Crystal  Case  Functional  Remark  ¹⁷O C_Q [MHz]
a-InGaZnO4 obtained at a quenching rate of 270 K ps⁻¹  O atom (bonded to 1 In and 3 Ga at 1.92 to 2.19 Å), non-defective cell, melt-quench realization 4  HSE06 on r²SCAN geometries  such values missed their lab check; a learned potential made the glass  -1.39